Calculated properties

r2SCAN+U predicts that Y2NiGeO6 (P21/c) has a calculated least direct gap slope with log volume of -1.62 eV, a log moment slope with log volume of 0.00 and a hydrostatic bulk modulus of 193 GPa.

r2SCAN+U+rVV10 gives Rb2MnCl4 (I4/mmm, tetragonal) a calculated least direct gap slope with log volume of 1.19 eV, a log moment slope with log volume of 0.08 and a hydrostatic bulk modulus of 25.3 GPa.

r2SCAN predicts that BiCuHfS4 (Imma, orthorhombic) has a calculated least direct gap slope with log volume of 4.06 eV and a hydrostatic bulk modulus of 69.2 GPa.

r2SCAN+U predicts that MnScF7 (P21, monoclinic) has a calculated least direct gap slope with log volume of -2.09 eV, a log moment slope with log volume of 0.03 and a hydrostatic bulk modulus of 48.1 GPa.